formula & space group & case & theory & remark & mean electron mass [m_e] \\
\hline
C2H4N2S2 & P21/c & at 2 GPa & r2SCAN+D3(BJ) & doubtful & 1.50 \\
MgO$_4$Sr & C2 & +1.5% (100) biaxial strain, out-of-plane dimension fixed & AM05 & - & 1.38 \\
Ca$_2$O$_4$Zr & I4/mmm & - & HSE06 & doubtful & 0.52 \\
C$_4$H$_9$N$_7$ & P2$_1$/m & - & rVV10 & doubtful & 2.14 \\
ordered P$_2$Te$_{0.25}$Se$_{2.75}$ & P1 & - & rev-vdW-DF2 & - & 0.71 \\
O$_3$PbTe & P2$_1$/c & - & MS2 & - & 0.70 \\
LiNbO3-type O$_3$SnZn & R3c & +0.75% (11$\bar{2}$0) biaxial strain & BEEF-vdW & - & 0.17 \\
As$_2$O$_2$Se$_3$Sr$_2$ & C2/m & - & r2SCAN & doubtful & 0.32 \\
Ba$_2$O$_9$SrZr$_3$ & Cmm2 & - & vdW-DF-C09 & doubtful & 0.48 \\
Al$_5$AsGaSb$_5$ & P1 & - & PBEsol & - & 0.16 \\
Cu$_2$GeSe$_4$Sr & P3$_2$21 & - & PBEsol & - & 0.08 \\
CS$_{14}$ & R$\bar{3}$m & at p = 1.5 GPa & mBEEF & doubtful & 1.54 \\
Al$_5$AsIn$_2$P$_6$ & R3m & - & PBEsol & - & 0.34 \\
ordered In$_{0.5}$Ga$_{0.5}$S & P3m1 & constrained to the InGaSe$_2$ lattice & r2SCAN & - & 0.22 \\
LaPSZn & R$\bar{3}$m & - & BEEF-vdW & doubtful: the gap is so narrow that the bands may be inverted & 0.21 \\
ClF$_5$K$_3$Rh & Cm & - & LDA & doubtful & 3.73 \\
Te$_2$W & P$\bar{6}$m2 & -1.5% (0001) biaxial strain & TASK & - & 0.47 \\
Zr2SnS6 & P-3m1 & -2.4% biaxial strain in the (0001) plane & AK13 & - & 0.73 \\
C5FeO5 & C2/c & at 1.5 GPa & HSE06+D3 & - & 3.19 \\
In$_2$O$_6$PbSn & R$\bar{3}$ & - & GLLB-SC & - & 0.34 \\
Hg$_2$RbScTe$_4$ & I222 & applied [010]–[100] shear of +0.75% & GLLB-SC & - & 0.57 \\
H$_6$Rb$_3$Rh & Fm$\bar{3}$m & at p = 1.5 GPa & r2SCAN & - & 0.56 \\
C$_4$H$_4$Cl$_2$HgN$_2$O & P2$_1$/c & - & LDA & doubtful: the result may have an error that comes from the set-up or the analysis & 2.72 \\
O$_{11}$Sc$_2$Si$_4$ & P$\bar{1}$ & at p = 6 GPa & LDA & doubtful: it relaxed to a cell whose proportions differ from the given one's by over 8% & 1.30 \\